First-principles data

La2BN3 (Cmcm); HSE06; calculated direct band gap: 1.16 eV; calculated Eg (with SOC): 0.85 eV
γ-iron orthosilicate; HSE06; calculated direct band gap: 3.20 eV; mass per unit volume: 4.85 g/cm^3; E_hull (compound itself excluded from the hull): 27 meV per atom [measured: density 4.848 g/cm³ (γ, spinel type, X-ray density)]
K2ZnGeO4 (Pca21); HSE06; calculated direct band gap: 4.86 eV
Pb₃O₂(OH)₂ (I4̄); HSE06; calculated direct band gap: 3.50 eV
Sr₁₀Sb₂Te₇ (R3̄m); HSE06; calculated direct band gap: 1.98 eV
Ba4SrH4(CN2)3 (P4/mbm); HSE06; calculated direct band gap: 3.30 eV; calculated Eg (with SOC): 3.30 eV
Cu₂InGaO₄ (copper indium gallium oxide) (P3̄m1); r2SCANh; calculated direct band gap: 2.59 eV; calculated Eg (with SOC): 1.64 eV; mass per unit volume: 6.40 g/cm^3; E_hull (compound itself excluded from the hull): 60 meV per atom
K2NaGaAs2 (Ibam); HSE06+D3; calculated direct band gap: 1.97 eV; calculated Eg (with SOC): 1.91 eV; mass per unit volume: 3.51 g/cm^3; E_hull (compound itself excluded from the hull): -55 meV per atom [measured: density 3.25 g/cm³ (X-ray density)]
SiH₂S (Amm2); HSE06; calculated direct band gap: 4.65 eV
CuMg₄Zn₄Be₆AlTe₁₆ (I4̄); HSE06; calculated direct band gap: 2.59 eV
Zr3N4 (I4132); HSE06; calculated direct band gap: 1.17 eV [measured: Zr3N4 (cubic (c-Zr3N4), I-43d): band gap 1.6 eV]
KAgCuSbS₄ (I4̄); HSE06+D3; calculated direct band gap: 2.18 eV; calculated Eg (with SOC): 1.63 eV; mass per unit volume: 4.22 g/cm^3; E_hull (compound itself excluded from the hull): 28 meV per atom
NaAlSiSe₄ (I4̄); r2SCAN; calculated direct band gap: 3.26 eV
Ba₃Sr₂Sn₄O₁₃ (barium strontium tin oxide) (Cmcm); HSE06; calculated direct band gap: 3.47 eV; calculated Eg (with SOC): 3.43 eV
Mg₃AsN (P6₃/mmc); HSE06; calculated direct band gap: 0.35 eV; calculated Eg (with SOC): 0.30 eV
SrLaSnSbO₇ (Imma); HSE06; calculated direct band gap: 2.92 eV
CdZn₄Be₃Se₈ (cadmium zinc beryllium selenide) (P1); HSE06; calculated direct band gap: 2.94 eV
SrBe₂As₂ (strontium beryllium arsenide) (P3̄m1); HSE06; calculated direct band gap: 1.70 eV; calculated Eg (with SOC): 1.03 eV
YAl3C3 (R3m); HSE06; calculated direct band gap: 1.62 eV; calculated Eg (with SOC): 0.76 eV
Zn₄(O₂)(SeO₄)₃ (I4̄); HSE06; calculated direct band gap: 4.03 eV; calculated Eg (with SOC): 3.98 eV; mass per unit volume: 3.41 g/cm^3; E_hull (compound itself excluded from the hull): 103 meV per atom
Zn₂(NH₂)F₃ (Pmn2₁); HSE06; calculated direct band gap: 5.38 eV
NaSr₂BiTe (sodium strontium bismuth telluride) (P4/nmm); HSE06; calculated direct band gap: 1.09 eV; calculated Eg (with SOC): 0.48 eV
ordered Ge₀.₇₅Si₀.₂₅ (I4̄2d); HSE06; calculated direct band gap: 1.22 eV; calculated Eg (with SOC): 0.98 eV; mass per unit volume: 4.61 g/cm^3; E_hull (compound itself excluded from the hull): 10 meV per atom
Au₂Mo₄S₉ (gold molybdenum sulfide) (P2₁); HSE06+D3; calculated direct band gap: 1.37 eV; mass per unit volume: 6.56 g/cm^3; E_hull (compound itself excluded from the hull): 58 meV per atom
LiCaSb (lithium calcium antimonide) (Pnma); HSE06; calculated direct band gap: 1.17 eV; calculated Eg (with SOC): 1.00 eV
BaLu₂Se₄ (barium lutetium selenide) (Pnma); HSE06; calculated direct band gap: 2.08 eV; calculated Eg (with SOC): 1.96 eV
BaPbI (barium lead iodide) (R3̄m); HSE06; calculated direct band gap: 0.28 eV
Cd₃SiO₅ (tricadmium silicate) (P4/nmm); HSE06; calculated direct band gap: 2.52 eV; calculated Eg (with SOC): 2.51 eV
SrGa₂S₄ (strontium thiogallate) (Fddd); HSEsol; calculated direct band gap: 3.90 eV; calculated Eg (with SOC): 3.88 eV; mass per unit volume: 3.68 g/cm^3 [measured: band gap 4.4 eV (orthorhombic)]
LiTaMo₃S₈ (lithium tantalum molybdenum sulfide) (P6₃/mmc); r2SCAN; calculated direct band gap: 1.62 eV
Si₁₃Se₂ (P4̄m2); HSE06; calculated direct band gap: 0.80 eV; calculated Eg (with SOC): 0.79 eV
Mg₁₆Co₃O₁₉ (magnesium cobalt oxide) (R3̄); HSE06; calculated direct band gap: 4.45 eV; mass per unit volume: 4.07 g/cm^3; E_hull (compound itself excluded from the hull): 5 meV per atom